Computed values

CaMn2Ge2 (calcium manganese germanide) (I4/mmm), (100)-oriented surface, film thickness 3.9 Å by GGA-PBE → theoretical VBM–CBM gap 0.00 eV
Li2Sr intermetallic (Fd-3m), sodium on the strontium site (Na_Sr), substitution level 1/16 by GGA-PBEsol → cell parameter a 9.063 Å, average bond length at the dopant site (16 nearest neighbors) 3.770 Å, per-atom volume change ΔV/V_0 -1.225 %
L11 NiCu (R-3m) by r²SCAN → cell parameter a 2.481 Å, cell parameter along the c axis 12.25 Å
RuIrNiCu intermetallic (Pmm2), (110)-oriented surface, film thickness 4.4 Å by PET-OMat-S (machine-learned potential) → surface energy per unit area 1.98 J m-2
ordered Hg0.5Zn0.5Se0.25S0.25Te0.5 (Pm) by GGA-PBE → V/N 29.0 Å³ per atom
HfZrH4 (Imma), Nb substituting for Zr (site 2 of 2), 1 in 4 by GGA-PBEsol → electronic density of states near the Fermi level (within about 0.4 eV) 0.296 states/eV per atom
TiTaCAl(11-20) (R3m), film thickness 7.7 Å by GGA-PBE → mean nearest-neighbor separation 2.263 Å, slab thickness between the outermost nuclei 6.157 Å, shortest interatomic distance d_min 2.036 Å
ZnO (zinc oxide) (P63mc), copper on the zinc site (Cu_Zn) (site 1 of 2), 25% Cu substitution by r²SCAN → cell parameter a 3.212 Å, cell parameter along the c axis 10.54 Å, average bond length at the dopant site (4 nearest neighbors) 1.973 Å, per-atom volume change ΔV/V_0 -0.994 %
bcc Fe by RPBE → electronic density of states near the Fermi level (within about 0.4 eV) 0.957 states/eV per atom, spin polarisation in the vicinity of the Fermi level 22.31 %, maximum local spin moment 2.298 Bohr magnetons [measured: ordered moment 2.22 μB (bcc, for Fe, polarised neutron diffraction)]
ordered CdSe0.75S0.25 (Pm-3m) by GGA-PBE → electronic density of states near the Fermi level (within about 0.4 eV) 0.148 states/eV per atom
MgZn2Te3 (magnesium zinc telluride) (Imm2), (100)-oriented surface, film thickness 8.7 Å by GGA-PBEsol → surface energy per unit area 0.32 J m-2
HfTi2Fe intermetallic (P4/mmm), (110)-oriented surface, film thickness 4.2 Å by GGA-PBE (remark: doubtful: it includes the strain energy of another functional's geometry) → surface energy per unit area 1.71 J m-2
SrTeO3 (P21/m) by GGA-PBEsol (remark: doubtful) → effective mass of electrons 1.25 m0
ordered Ga0.6Al0.4Sb (Imm2) by GGA-PBEsol → theoretical VBM–CBM gap 0.52 eV [measured: Ga0.6Al0.4Sb (alloy, F-43m): band gap 1.16 eV (300 K, cast ingot, p-type 8.6e17 to 2.8e18 cm-3, optical)]
CaF2 (Pnma), (010) surface, 5.3 Å film by GGA-PBE (remark: doubtful: it includes the strain energy of another functional's geometry) → surface energy per unit area 0.51 J m-2 [measured: CaF2 (phase not stated): surface energy 0.45 J/m² (78 K)]
ordered ZrS0.5SeTe0.5 (P3m1), tantalum on the zirconium site (Ta_Zr) (6-fold site), substitution level 1/8 by GGA-PBEsol (remark: doubtful) → total spin moment per cell 0.414 Bohr magnetons, maximum local spin moment 0.103 Bohr magnetons
α-Sn(311), 12.0 Å slab, dangling bonds saturated with H by r²SCAN+SOC (remark: doubtful: it includes the strain energy of another functional's geometry) → surface formation energy with respect to the bulk and H2 molecules 0.608 J m-2
ordered In0.25Al0.75As(010) (Cm), film thickness 10.2 Å by GGA-PBEsol → electron affinity χ 4.49 eV
Cu3Sn intermetallic (P63/mmc), (10-10)-oriented surface, film thickness 9.7 Å by GGA-PBEsol (remark: doubtful: it includes the strain energy of another functional's geometry) → surface energy per unit area 1.06 J m-2
α-cristobalite SiO2 (P43212), neutral vacancy on the silicon sublattice (V_Si), calculated in a cell of 24 atoms by rSCAN → theoretical maximum gap around the Fermi energy 3.670 eV, theoretical energy of the lowest unoccupied state relative to the highest occupied state 1.444 eV [measured: undoped SiO2 (quartz, P3121): band gap 9.0 eV (approximate)]
2H-WTe2, two-dimensional structure, 2 ML by rev-vdW-DF2 → VBM depth below vacuum 4.91 eV
TiSn3S7Se (Cm), neutral interstitial sulfur (S_i), 24-site supercell, all Δμ = 0 relative to the elemental phases by PET-OMAD-S+D3(BJ) (machine-learned potential) → ΔE_f 0.41 eV
ordered LiTa0.5Nb0.5O3 (R3) by LDA → static dielectric constant 39.9
ordered Cd0.5Zn0.5S (P3m1), neutral cadmium-on-zinc antisite (Cd_Zn), calculated in a cell of 36 atoms by GGA-PBEsol → theoretical maximum gap around the Fermi energy 1.319 eV, theoretical energy of the lowest unoccupied state relative to the highest occupied state 1.319 eV